Computed values

Formula & Space group & System & Functional & Remark & Result \\
\hline
CoIn & #191 & Zn-for-In substitution (site 2 of 2), 1 in 18 & r2SCAN & doubtful & net spin magnetic moment per cell 28.87 μ_B \\
LiCu3TiTe4 & #215 & Cd-for-Li substitution, 1 in 4 & LDA & - & net spin magnetic moment per cell 0.981 μ_B; maximum local spin moment 0.160 μ_B \\
NaLa2FeO6 & #148 & neutral H at an interstitial site, 30-atom cell & PBEsol & - & net spin magnetic moment per cell 8 μ_B; maximum local spin moment 2.087 μ_B \\
Ca2TeO5 & #15 & neutral missing Te atom, 32-atom cell & LDA & - & net spin magnetic moment per cell 2 μ_B; maximum local spin moment 0.370 μ_B \\
K2BaMo2O8 & #166 & Nb-for-Mo substitution, 1 in 4 & r2SCAN & - & net spin magnetic moment per cell 1 μ_B; maximum local spin moment 0.270 μ_B \\
stannite copper cadmium tin selenide & #121 & Co-for-Cu substitution, 1 in 8 & LDA & - & net spin magnetic moment per cell 0.000 μ_B; maximum local spin moment 0.000 μ_B \\
RbSO4F & #2 & P-for-S substitution, 25% P & PBEsol & - & net spin magnetic moment per cell 1 μ_B; maximum local spin moment 0.300 μ_B \\
ScGe2TaO8 & #82 & Mo-for-Ta substitution, 1 in 4 & SOGGA & - & net spin magnetic moment per cell 0.998 μ_B; maximum local spin moment 0.798 μ_B \\
HZn2BO4 & #4 & Fe-for-Zn substitution (site 2 of 2), 1 in 8 & MGGAC & - & net spin magnetic moment per cell 4 μ_B; maximum local spin moment 3.650 μ_B \\
InAlO3 & #146 & neutral missing Al atom (site 1 of 2), 40-atom cell & LDA & - & net spin magnetic moment per cell 3 μ_B; maximum local spin moment 0.477 μ_B \\
YVO3 & Pnma & Cl substituting for O (5-fold site), 1 in 24 & r2SCAN+rVV10 & - & net spin magnetic moment per cell 17 μ_B; maximum local spin moment 1.851 μ_B \\
rock-salt ZnO & Fm-3m & Fe substituting for Zn, 1 in 16 & r2SCAN+rVV10 & doubtful: the moment doesn't fit the electron count, so bands are partly filled on this k-mesh & net spin magnetic moment per cell 4.406 μ_B; maximum local spin moment 3.735 μ_B \\
Ba2Mn2As2O & #12 & Cl-for-O substitution, 1 in 4 & PBEsol & doubtful & net spin magnetic moment per cell 0.000 μ_B; maximum local spin moment 3.310 μ_B \\
LiMnPO5 & #2 & Ge-for-P substitution, 1 in 4 & LDA+U & - & net spin magnetic moment per cell 1.001 μ_B; maximum local spin moment 2.817 μ_B \\
ilmenite-type zinc metasilicate & #148 & Co-for-Si substitution, 1 in 14 & LDA+U & doubtful: the result may owe much to the strain of another method's geometry & net spin magnetic moment per cell 5 μ_B; maximum local spin moment 3.303 μ_B \\
InGa4BP6 & #1 & neutral missing P atom (site 4 of 6), 24-atom cell & r2SCAN & doubtful & net spin magnetic moment per cell 0.444 μ_B; maximum local spin moment 0.044 μ_B \\